Calculated properties

When Mn on Cu's site in AgCuHgSiSe4 in I-4 is calculated with r²SCAN with HSE06 band edges (remark: further charges may be stable), the number of unpaired electrons in the +1 charge state is 5.
We ran r²SCAN with HSE06 band edges on the point defect Cl_O in SnTa2O6 in C2/c (frac. coords [0.07, 0.08, 0.59], Wyckoff symbol 8f) and found that its number of unpaired electrons in the +1 charge state is 0.00, its number of unpaired electrons in the 0 charge state is 1 and its number of unpaired electrons in the -1 charge state is 0.00.